DFT results

Q: What does MACE-MPA-0 (machine-learned potential) give for NbAg5 (P4/mmm)?
A: The C44 is 41.89 GPa, the Poisson's ratio (Voigt–Reuss–Hill average) is 0.388, the aggregate compressional wave velocity VP is 3.589 km/s, the polycrystalline transverse sound velocity is 1.534 km/s and the ΘD (elastic) is 197.4 K.

Task: estimate the EAM (force field) result for Co2Ag (I4/mmm).
Answer: C44 78.10 GPa, Poisson's ratio (Voigt–Reuss–Hill average) 0.348, aggregate compressional wave velocity VP 4.849 km/s, polycrystalline transverse sound velocity 2.340 km/s and ΘD (elastic) 330.2 K

Task: estimate the MACE-MPA-0 (machine-learned potential) result for CuAgAs2N4 (I-4).
Answer: C44 34.70 GPa, Poisson's ratio (Voigt–Reuss–Hill average) 0.369, aggregate compressional wave velocity VP 4.918 km/s, polycrystalline transverse sound velocity 2.241 km/s and ΘD (elastic) 324.6 K

Q: What does Stillinger-Weber (force field) give for ZnSe (R3m)?
A: The C44 is 25.09 GPa, the Poisson's ratio (Voigt–Reuss–Hill average) is 0.311, the aggregate compressional wave velocity VP is 4.332 km/s, the polycrystalline transverse sound velocity is 2.268 km/s and the ΘD (elastic) is 266.4 K.
In the lab, ZnSe (F-43m) shows a Poisson's ratio of 0.29, a longitudinal speed of sound of 4.27 km/s (298 K) and a transverse speed of sound of 2.46 km/s. In the lab, ZnSe (cubic, F-43m) shows a Debye temperature of 273 K (300 K).